{"formula": "Y6C2Se3S", "sg": "C2/m", "xc": "r2SCAN meta-GGA", "g(EF) [per eV per atom]": 0.33}
{"formula": "W3Ru", "sg": "Pm-3n", "xc": "r2SCAN meta-GGA", "g(EF) [per eV per atom]": 1.03}
{"formula": "Ti5Mo4Zn", "sg": "P4/mmm", "xc": "r2SCAN meta-GGA", "g(EF) [per eV per atom]": 1.38}
{"formula": "CaLaMg4", "sg": "Imm2", "xc": "r2SCAN meta-GGA", "g(EF) [per eV per atom]": 0.98}
{"formula": "Au2TiAl", "sg": "Fm-3m", "xc": "r2SCAN meta-GGA", "g(EF) [per eV per atom]": 0.45}
{"formula": "Mg2Ga2Al3", "sg": "Cmmm", "xc": "r2SCAN meta-GGA", "g(EF) [per eV per atom]": 0.34}
{"formula": "Ho2Mo2C3", "sg": "C2/m", "xc": "r2SCAN meta-GGA", "g(EF) [per eV per atom]": 0.36}
{"formula": "ScAg3Au", "sg": "Cm", "xc": "r2SCAN meta-GGA", "g(EF) [per eV per atom]": 0.33}
{"formula": "Sr3Zn4In2", "sg": "C2/m", "xc": "r2SCAN meta-GGA", "g(EF) [per eV per atom]": 0.52}
{"formula": "Ba4Mg3Au", "sg": "P4/mmm", "xc": "r2SCAN meta-GGA", "g(EF) [per eV per atom]": 0.95}
{"formula": "Nb14MoPt", "sg": "P4/mmm", "xc": "r2SCAN meta-GGA", "g(EF) [per eV per atom]": 0.87}
{"formula": "Ba3Ga2Al2", "sg": "Immm", "xc": "r2SCAN meta-GGA", "g(EF) [per eV per atom]": 0.82}